crystal	space group	case	functional	remark	result
RbAl(SO4)2	P-3m1, trigonal	CB electrons	HSE06 + spin-orbit coupling	-	300 K Seebeck coefficient when doped to 1e+18 carriers per cubic centimeter -408 μV/K; 300 K Seebeck coefficient when doped to 1e+19 carriers per cubic centimeter -217 μV/K; 300 K Seebeck coefficient when doped to 1e+20 carriers per cubic centimeter -71 μV/K
InNb3O9	P21, monoclinic	hole transport	HSE06 + spin-orbit coupling	The holes are so heavy that they may hop rather than move in bands, which the calculation assumes	300 K Seebeck coefficient when doped to 1e+18 carriers per cubic centimeter 767 μV/K; 300 K Seebeck coefficient when doped to 1e+19 carriers per cubic centimeter 568 μV/K; 300 K Seebeck coefficient when doped to 1e+20 carriers per cubic centimeter 370 μV/K; 300 K Seebeck coefficient when doped to 1e+21 carriers per cubic centimeter 176 μV/K
AgAl3As2Te2	P-4m2, tetragonal	CB electrons	r2SCAN + spin-orbit coupling	The undoped crystal's own electrons and holes change the coefficient by 10 μV/K or more up to 10¹⁸ per cm³ at 900 K, and the second set's often at heavier doping and lower temperature too. Those values hang on the gap, and on giving electrons and holes the same relaxation time. r2SCAN usually makes a gap too narrow. HSE06 gives these bands a gap of 1.46 eV	300 K Seebeck coefficient when doped to 1e+18 carriers per cubic centimeter -436 μV/K; 300 K Seebeck coefficient when doped to 1e+19 carriers per cubic centimeter -240 μV/K; 300 K Seebeck coefficient when doped to 1e+20 carriers per cubic centimeter -68 μV/K; 300 K Seebeck coefficient when doped to 1e+21 carriers per cubic centimeter -42 μV/K
BaCa(O2)2	P-1, triclinic	hole transport	r2SCAN + spin-orbit coupling	-	300 K Seebeck coefficient when doped to 1e+18 carriers per cubic centimeter 665 μV/K; 300 K Seebeck coefficient when doped to 1e+19 carriers per cubic centimeter 468 μV/K; 300 K Seebeck coefficient when doped to 1e+20 carriers per cubic centimeter 278 μV/K; 300 K Seebeck coefficient when doped to 1e+21 carriers per cubic centimeter 127 μV/K
MgZnTeSe	R3m, rhombohedral	hole transport	HSE06 + spin-orbit coupling	-	300 K Seebeck coefficient when doped to 1e+18 carriers per cubic centimeter 423 μV/K; 300 K Seebeck coefficient when doped to 1e+19 carriers per cubic centimeter 234 μV/K; 300 K Seebeck coefficient when doped to 1e+20 carriers per cubic centimeter 85 μV/K; 300 K Seebeck coefficient when doped to 1e+21 carriers per cubic centimeter 24 μV/K
BaGeOF4	Pbcm, orthorhombic	hole transport	HSE06 + spin-orbit coupling	-	300 K Seebeck coefficient when doped to 1e+18 carriers per cubic centimeter 711 μV/K; 300 K Seebeck coefficient when doped to 1e+19 carriers per cubic centimeter 512 μV/K; 300 K Seebeck coefficient when doped to 1e+20 carriers per cubic centimeter 314 μV/K; 300 K Seebeck coefficient when doped to 1e+21 carriers per cubic centimeter 109 μV/K
SrBiS2F	P4/nmm, tetragonal	hole transport	r2SCAN + spin-orbit coupling	The undoped crystal's own electrons and holes change the coefficient by 10 μV/K or more up to 10¹⁸ per cm³ at 600 K and up to 10¹⁹ at 900 K, and the second set's often at heavier doping and lower temperature too. Those values, of which some even have their sign reversed, hang on the gap, and on giving electrons and holes the same relaxation time. r2SCAN usually makes a gap too narrow. HSE06 gives these bands a gap of 0.70 eV	300 K Seebeck coefficient when doped to 1e+18 carriers per cubic centimeter 509 μV/K; 300 K Seebeck coefficient when doped to 1e+19 carriers per cubic centimeter 311 μV/K; 300 K Seebeck coefficient when doped to 1e+20 carriers per cubic centimeter 113 μV/K; 300 K Seebeck coefficient when doped to 1e+21 carriers per cubic centimeter 22 μV/K
In2TeS2	I41md, tetragonal	CB electrons	r2SCAN + spin-orbit coupling	-	300 K Seebeck coefficient when doped to 1e+18 carriers per cubic centimeter -320 μV/K; 300 K Seebeck coefficient when doped to 1e+19 carriers per cubic centimeter -140 μV/K; 300 K Seebeck coefficient when doped to 1e+20 carriers per cubic centimeter -38 μV/K